Computed values

WC predicts that orthorhombic TiTaW$_{6}$ in Pmmm (-0.8% biaxial strain in the (001) plane) has an electronic density of states near the Fermi level (within about 0.2 eV) of 0.496 states/eV per atom.